Calculated properties

According to HSE06+SOC, CdIn2SnAs4 in I-42m has a hole mass in the heaviest direction of 0.48 m_e, a hole density of states mass of 0.38 m_e and an effective density of valence states at 300 K of 5.9e+18 per cm³.
At the HSE06 level, tetragonal FeO6Sb2 in P4_2/mnm shows a hole mass in the heaviest direction of 18 m_e, a hole density of states mass of 8.3 m_e and an effective density of valence states at 300 K of 6e+20 per cm³.
At the HSE06+SOC level, orthorhombic CuHg2InS4 in Pmn2_1 shows a hole mass in the heaviest direction of 1.5 m_e, a hole density of states mass of 1.3 m_e and an effective density of valence states at 300 K of 3.7e+19 per cm³.
At the HSE06+SOC level, orthorhombic Ag2HgS2Se2Sn in Fmm2 shows a hole mass in the heaviest direction of 5.0 m_e, a hole density of states mass of 0.75 m_e and an effective density of valence states at 300 K of 1.6e+19 per cm³.
According to HSE06, triclinic Bi3IrO7 in P-1 has a hole mass in the heaviest direction of 8.3 m_e, a hole density of states mass of 1.9 m_e and an effective density of valence states at 300 K of 6.4e+19 per cm³.
At the HSE06+SOC level, monoclinic Cu2Se2SnTe2Zn in C2 shows a hole mass in the heaviest direction of 0.82 m_e, a hole density of states mass of 0.48 m_e and an effective density of valence states at 300 K of 8.4e+18 per cm³.
According to HSE06, orthorhombic CuS4ScZr in Imma has a hole mass in the heaviest direction of 0.84 m_e, a hole density of states mass of 0.93 m_e and an effective density of valence states at 300 K of 2.3e+19 per cm³.
At the HSE06 level, paramontroseite VO2 in Pnma shows a hole mass in the heaviest direction of 3.0 m_e, a hole density of states mass of 0.82 m_e and an effective density of valence states at 300 K of 1.8e+19 per cm³.
According to HSE06, monoclinic LaMn7O12 has a hole mass in the heaviest direction of 3.5 m_e, a hole density of states mass of 1.4 m_e and an effective density of valence states at 300 K of 4.4e+19 per cm³.